DFT results

When the (10-10) surface of BaMnP2Se8 (P-3) (5.3 Å film) is calculated with hybrid DFT (HSE06), the largest spin moment on one atom is 4.171 μB.

When a neutral platinum antisite on the yttrium site (Pt(Y)) (site 2 of 2) in Pt₁₂TaY₃ (P4/mmm, #123) (supercell of 32 atoms) is calculated with vdW-DF3-opt2, the density of states within about 0.4 eV of the Fermi level is 0.639 states/eV per atom.

We ran hybrid DFT (HSE06) on Cu₂BaO₂ (I4₁/amd, #141) and found that its onset of strong absorption (10 per μm) is 3.667 eV, its reflectance at 589 nm is 15.95 %, its refractive index at 589 nm is 2.330, its extinction coefficient at 589 nm is 0.000, its refractive index at 193 nm is 1.618 and its extinction coefficient at 193 nm is 1.131.

When a neutral barium monovacancy (V(Ba)) (next to 9 O) in CrBa₂O₃F (P4/nmm, #129) (supercell of 28 atoms) is calculated with PBEsol+DMFT, the largest lasting moment of a d shell in the paramagnet is 2.908 μB and the largest instantaneous moment of a d shell is 3.054 μB.

When ZnLiRbO₂ (I-4m2, #119) is calculated with hybrid DFT (HSE06), the calculated band gap is 3.9 eV.

We ran r²SCAN+D3(BJ)+SOC on Hf₂Ca₂Ge₂O₉Cl (P1, #1) (two widely spaced dopants) (remark: doubtful: it includes the strain energy of another functional's geometry) and found that its interaction energy of the pair (negative for attraction) is -2.717 eV.

When the (100) surface plane of HCdOF (Pmn2₁, #31) (12.1 Å thick film) is calculated with HSE12s (remark: doubtful: it includes the strain energy of another functional's geometry), the surface energy is 0.7 J/m².

We ran r²SCAN+rVV10 on Os substituting for Ru in YRu4P2 (P42/mnm) (1 in 16) and found that its substitution energy is 0.4 eV.

When a lead dopant on an indium site (Pb(In)) in PtGa₂In₆O₈ (Fm-3m, #225) (substitution level 1/12) is calculated with MS0, the calculated widest gap near the Fermi level is 0.430 eV and the calculated gap between filled and empty levels is 0.000 eV.

We ran DFT (LDA) on CrNbMo₂W₂C₆ (Cm, #8) (remark: doubtful: it includes the strain energy of another functional's geometry) and found that its formation energy is -0.2 eV per atom.

When a two-dimensional crystal of PtSn₂S₆ (C2/m, #12) (2L) is calculated with optB88-vdW, the electron affinity is 4.9 eV.

When an iron dopant on a copper site (Fe(Cu)) in L12 Cu₃Pd (substitution level 1/24) is calculated with DFT (r2SCAN), the substitution energy is 0.3 eV.